* Na2O2 in P-62m: G₀W₀@r2SCAN minimum direct G0W0 band gap (r2SCAN starting point) 6.44 eV, ΔEg (direct minus fundamental, G0W0 from r²SCAN) 0.45 eV
* GaTa4C3 in R-3m: PBEsol with the coupling to phonons linear specific heat coefficient 13.96 mJ/(mol K²)